[HSE06] LiBaInCl6 (space group P312), neutral native Cl interstitial, 27-atom supercell, referenced to the pure elements: formation energy = 1.03 eV
[HSE06] Sr2PAt (space group R-3m), Si substituting for P, 1 in 7 (remark: doubtful: it includes the strain energy of another functional's geometry): ΔE_sub = 3.08 eV